InNTi<sub>2</sub> MAX phase, Rh substituting for In (RhIn), substitution level 1/8 by hybrid DFT (HSE06) => density of states within about 0.4 eV of the Fermi level 0.372 states/eV per atom
S<sub>5</sub>SeSn<sub>4</sub>Te<sub>2</sub> (No. 6), Cl substituting for S (ClS) (site 5 of 5), substitution level 1/10 by vdW-DF2 => density of states within about 0.4 eV of the Fermi level 0.280 states/eV per atom
La<sub>3</sub>Pt<sub>4</sub>Zn<sub>4</sub> (No. 12) by DFT (PBEsol) => density of states within about 0.4 eV of the Fermi level 0.522 states/eV per atom
Co<sub>2</sub>YZn<sub>10</sub> (No. 12), neutral vacant Zn site (VZn) (14-fold site), calculated in a cell of 26 atoms by hybrid DFT (HSE06) => density of states within about 0.4 eV of the Fermi level 0.310 states/eV per atom, spin polarisation near the Fermi level -1.96 %, net spin moment of the cell 7.069 μB, largest spin moment on one atom 1.901 μB
infinite-layer SrCuO2 (P4/mmm), Al substituting for Cu, 8.33% Al by mBEEF => density of states within about 0.4 eV of the Fermi level 0.163 states/eV per atom
Y2RuPt3Ga4 (P-4m2) by BEEF-vdW => density of states within about 0.4 eV of the Fermi level 0.521 states/eV per atom
Sc5Ga2Si (Fmmm) by HISS => density of states within about 0.4 eV of the Fermi level 0.612 states/eV per atom
Mg<sub>8</sub>SrZn<sub>4</sub> (No. 139), neutral N at an interstitial site (N<sub>i</sub>), calculated in a cell of 52 atoms by DFT (r2SCAN) => density of states within about 0.4 eV of the Fermi level 0.368 states/eV per atom
CSi<sub>11</sub> (No. 156), As substituting for Si (AsSi) (site 4 of 11), 9.09% As doping by vdW-DF-cx => density of states within about 0.4 eV of the Fermi level 0.273 states/eV per atom
Hf<sub>2</sub>Rh (No. 227), Ta substituting for Hf (TaHf) (6-fold site), substitution level 1/16 by vdW-DF-cx => density of states within about 0.4 eV of the Fermi level 0.950 states/eV per atom
C<sub>4</sub>HfNY<sub>4</sub> (No. 87) by DFT (PBEsol) => density of states within about 0.4 eV of the Fermi level 0.587 states/eV per atom, energy of mixing from Y4HfN5 and Y4HfC5 in the I4/m structure 11.08 meV/atom
B<sub>4</sub>Nb<sub>3</sub> (No. 12), Al substituting for B (AlB) (3-fold site), substitution level 1/20 by DFT (PBEsol) => density of states within about 0.4 eV of the Fermi level 0.300 states/eV per atom
Ge<sub>7</sub>Si<sub>2</sub>Sn<sub>5</sub> (No. 160), neutral vacant Ge site (VGe) (site 2 of 7), calculated in a cell of 42 atoms by rev-vdW-DF2 (remark: doubtful: a label or description may not fit the structure that was computed) => density of states within about 0.4 eV of the Fermi level 0.211 states/eV per atom
Ag<sub>2</sub>Au (No. 139), Pd substituting for Ag (PdAg), substitution level 1/18 by DFT (LDA) (remark: doubtful) => density of states within about 0.4 eV of the Fermi level 0.246 states/eV per atom
C<sub>3</sub>W<sub>2</sub> (No. 44) by AM05 => density of states within about 0.4 eV of the Fermi level 0.367 states/eV per atom
Cu<sub>4</sub>O<sub>3</sub> (No. 141), Ge substituting for O (GeO) (site 2 of 2), 16.7% Ge doping by DFT (r2SCAN) => density of states within about 0.4 eV of the Fermi level 0.278 states/eV per atom, spin polarisation near the Fermi level -30.11 %, net spin moment of the cell 1.464 μB, largest spin moment on one atom 0.501 μB
SnTi<sub>3</sub> (No. 223), neutral vacant Ti site (VTi), calculated in a cell of 32 atoms by v2-sregTM => density of states within about 0.4 eV of the Fermi level 1.452 states/eV per atom
Ag<sub>12</sub>In<sub>2</sub>Sn (No. 87) by DFT (LDA) => density of states within about 0.4 eV of the Fermi level 0.267 states/eV per atom
Sc5ZrN6 (C2/m), C substituting for N (site 2 of 2), 1 in 18 by DFT (PBEsol) => density of states within about 0.4 eV of the Fermi level 0.098 states/eV per atom
Co<sub>3</sub>TaTi<sub>2</sub> (No. 123), Hf substituting for Ti (HfTi), substitution level 1/8 by HSEsol (remark: doubtful: the cells may be in different spin or electronic states, so their differences needn't come from the stated change) => density of states within about 0.4 eV of the Fermi level 0.382 states/eV per atom, spin polarisation near the Fermi level 46.15 %, net spin moment of the cell 15.2 μB, largest spin moment on one atom 1.701 μB
GaP<sub>3</sub>Se<sub>4</sub>Y<sub>8</sub> (No. 166) by DFT (r2SCAN) => density of states within about 0.4 eV of the Fermi level 0.270 states/eV per atom
AlO<sub>4</sub>W (No. 65), Re substituting for W (ReW), substitution level 1/4 by DFT (PBEsol) (remark: doubtful: the cells may differ in a second way, such as a distortion that only some of them made, so their differences needn't come from the stated change) => density of states within about 0.4 eV of the Fermi level 0.115 states/eV per atom, spin polarisation near the Fermi level 16.68 %, largest spin moment on one atom 0.379 μB
Cu<sub>2</sub>HgSSnTe<sub>3</sub> (No. 8), In substituting for Hg (InHg), substitution level 1/4 by r2SCAN+SOC => density of states within about 0.4 eV of the Fermi level 0.200 states/eV per atom
Cu<sub>3</sub>Ge<sub>2</sub>Sr (No. 194) by BEEF-vdW => density of states within about 0.4 eV of the Fermi level 0.393 states/eV per atom